Formula & System & Theory & Remark & Result \\
\hline
W(110) (clean surface) & surface W atom (bonded to H and 10 W, and to C of the adsorbate; level with the adsorbate-free surface's top heavy atom; one of 5 alike) beside the adsorbed product of the step AlMe* → Al* + Me* (earlier: AlMe3 monomer dissociates at its bond to Me, then the fragment gives Me to the face), coverage = 0.88/nm2 & PBEsol ΔSCF on r²SCAN+rVV10 geometries & its lab check passed, but had no case like this; the product may have lower forms & W 4f7/2 BE (vs. E_F, one-point calibration to experiment) 31.24 eV; ΔBE(W 4f7/2) vs. the substrate peak -0.15 eV \\
W(110)/a-Al2O3/W(110) (+6.2 O/nm²) & W atom (bonded to 2 O at 2.10 to 2.17 Å and 7 W at 2.64 to 3.19 Å; bonded to the added O; in the electrode's outer plane) at interstitial O (1.4 Å outside the electrode's outer plane) in a stack & r²SCAN ΔSCF & atoms' shifts narrowly missed their lab check; one small model of the interface; the stack has a lower, rebuilt form & Fermi-level-referenced W 4f7/2 binding energy (calibrated with one measured line) 31.28 eV; W 4f CLS vs. the average BE in the defect-free electrode interior 0.16 eV \\
(10-10)-oriented AlN whose outermost Al atoms each carry one NH2 and whose outermost N atoms each carry one H & W atom (bonded to 6 F, and to N of the surface) of intact adsorbed WF6, coverage = 1.08/nm2 & HSE06 ΔSCF on r²SCAN+rVV10 geometries & its lab check passed, but had no case like this; its calibration, in a metal, may not carry over; at best metastable, as a reacted form is lower; a bond of the surface opens; less sure, as electrons probably drifted into a level that the hole pulls down; less sure for a transition metal in a compound & W 4f7/2 binding energy (referenced to the vacuum level of the adsorbate-free surface, calibrated to one measured line) 40.94 eV \\
amorphous SiO2 with a surface OH density of 4.1 nm⁻² & W atom (in a molecule with no bond to the surface; bonded to 6 Cl) of intact adsorbed WCl6, coverage = 0.69/nm2 & HSE06 ΔSCF on r²SCAN+rVV10 geometries & its lab check passed, but had no case like this; one small patch, and a learned potential made the glass; the surface is metastable, as it has a lower form; its calibration, in a metal, may not carry over; less sure, as electrons probably drifted into a level that the hole pulls down; functionals disagree widely; less sure for a transition metal in a compound & W 4f7/2 binding energy (referenced to the vacuum level of the adsorbate-free surface, calibrated to one measured line) 43.03 eV \\
hydroxylated MgO(111) substrate with 13.1 × 10¹⁴ bridging OH groups/cm² & W atom (bonded to 6 F, and to O of the surface) of intact adsorbed WF6, coverage = 1.09/nm2 & PBEsol ΔSCF on r²SCAN+rVV10 geometries & its lab check passed, but had no case like this; its calibration, in a metal, may not carry over; at best metastable, as a reacted form is lower; a bond of the surface opens; less sure, as electrons probably drifted into a level that the hole pulls down; functionals disagree widely; less sure for a transition metal in a compound & W 4f7/2 binding energy (referenced to the vacuum level of the adsorbate-free surface, calibrated to one measured line) 38.99 eV \\
Ru(0001) (clean surface) & W atom (bonded to 4 N, and to Ru of the surface) of intact adsorbed W(NtBu)2(NMe2)2, coverage = 0.63/nm2 & PBEsol ΔSCF on r²SCAN+rVV10 geometries & its lab check passed, but had no case like this; partly dissociated, with a bond stretched by over 18%; its calibration, in a metal, may not carry over; at best metastable, as a reacted form is lower; less sure for a transition metal in a compound & W 4f7/2 BE (vs. E_F, one-point calibration to experiment) 32.16 eV \\
m-HfO2(010) between two W(110) contacts (5.6 extra O/nm²) & W atom (bonded to 2 O at 1.96 to 2.19 Å and 8 W at 2.71 to 3.31 Å; bonded to the added O; in the electrode's outer plane) at interstitial O (1.3 Å outside the electrode's outer plane) in a stack & LAK ΔSCF on r²SCAN geometries & atoms' shifts narrowly missed their lab check; one small model of the interface & Fermi-level-referenced W 4f7/2 binding energy (calibrated with one measured line) 31.79 eV; W 4f CLS vs. the average BE in the defect-free electrode interior 0.64 eV \\
fluorinated (-111) face of monoclinic-phase HfO2 carrying 18.3 fluorine atoms per square nanometer & W atom (bonded to 6 C) of intact adsorbed W(CO)6, coverage = 0.76/nm2 & PBEsol ΔSCF on r²SCAN+rVV10 geometries & its lab check passed, but had no case like this; the surface is metastable, as it has a lower form; its calibration, in a metal, may not carry over; a bond of the surface opens; less sure for a transition metal in a compound & W 4f7/2 binding energy (referenced to the vacuum level of the adsorbate-free surface, calibrated to one measured line) 37.90 eV \\
Al(111) (clean surface) & W atom (in C4O4W; bonded to 4 C, and to 4 Al of the surface) of the adsorbed product of the step W(CO)5* → W(CO)4* + CO* (earlier: W(CO)6 dissociates at its bond to CO), coverage = 0.91/nm2 & RPBE ΔSCF on r²SCAN+rVV10 geometries & its lab check passed, but had no case like this; its calibration, in a metal, may not carry over; the product may have lower forms; less sure for a transition metal in a compound & W 4f7/2 BE (vs. E_F, one-point calibration to experiment) 31.14 eV \\
pristine GaN(10-10) & W atom (bonded to 6 F, and to N of the surface) of intact adsorbed WF6, coverage = 1.01/nm2 & HSE06 ΔSCF on r²SCAN+rVV10 geometries & its lab check passed, but had no case like this; partly dissociated, with a bond stretched by over 18%; its calibration, in a metal, may not carry over; less sure, as electrons probably drifted into a level that the hole pulls down; functionals disagree widely; less sure for a transition metal in a compound & W 4f7/2 binding energy (referenced to the vacuum level of the adsorbate-free surface, calibrated to one measured line) 41.89 eV \\
Mo(110) (clean surface) & W atom (bonded to O and 4 Cl, and to 4 Mo of the surface) of intact adsorbed WOCl4, coverage = 0.89/nm2 & PBEsol ΔSCF on r²SCAN+rVV10 geometries & its lab check passed, but had no case like this; partly dissociated, with a bond stretched by over 18%; its calibration, in a metal, may not carry over; at best metastable, as a reacted form is lower; less sure for a transition metal in a compound & W 4f7/2 BE (vs. E_F, one-point calibration to experiment) 31.79 eV \\
orthorhombic Hf0.5Zr0.5O2 between W(001) electrodes & W atom (bonded to 8 W at 2.51 to 3.32 Å and 2 Hf at 3.04 to 3.53 Å; 2.0 Å from the defect's centre; in the electrode's outer plane that the polarization points towards) at an O vacancy (2.0 Å into the orthorhombic Hf0.5Zr0.5O2 from the electrode's outer plane that the polarization points towards) in a stack & LAK ΔSCF on r²SCAN geometries & atoms' shifts narrowly missed their lab check; one small model of the interface & Fermi-level-referenced W 4f7/2 binding energy (calibrated with one measured line) 30.71 eV; W 4f CLS vs. the average BE in the defect-free electrode interior -0.30 eV \\